Compound	Space group	Case	Method	Result
La$_4$Ag$_2$O	I4/mmm	-	DFT-HSE06	density of states within about 0.4 eV of the Fermi level 0.702 states/eV per atom
Y$_2$AgZn$_3$Ga$_4$	P$\bar{4}$m2	Cd$_\text{Zn}$ (4-fold site), substituted fraction x = 1/12	DFT (LDA)	density of states within about 0.4 eV of the Fermi level 0.353 states/eV per atom
CaRh$_3$GaGe	P$\bar{6}$m2	-	rMS-RPBEl	density of states within about 0.4 eV of the Fermi level 0.472 states/eV per atom
NiNbGe$_2$	P4/nmm	-	DFT-r2SCAN	density of states within about 0.4 eV of the Fermi level 0.461 states/eV per atom; spin polarisation near the Fermi level -24.08 %; largest spin moment on one atom 0.428 μB
Zr$_6$AgIn	Pm$\bar{3}$	Ga$_\text{In}$, substituted fraction x = 1/4	vdW-DF2	density of states within about 0.4 eV of the Fermi level 1.023 states/eV per atom
Ta$_3$WS$_6$Te$_2$	P1	neutral V$_\text{S}$ (site 5 of 6), calculated in a cell of 24 atoms	HSE06+D3(BJ)	density of states within about 0.4 eV of the Fermi level 0.383 states/eV per atom
Zn$_7$Ga$_3$	P$\bar{1}$	-	DFT-r2SCAN	density of states within about 0.4 eV of the Fermi level 0.231 states/eV per atom
HfTiTa$_2$Pt$_2$S$_{12}$	P1	-	r2SCAN+D3(BJ)	density of states within about 0.4 eV of the Fermi level 0.358 states/eV per atom; energy of mixing from HfTaPtS6 and TiTaPtS6 in the Cm structure -5.060 meV/atom